DFT results

CrTiO₄ (C2/m, no. 12)
functional: r²SCAN+U
second-order elastic constant C46: -10.7 GPa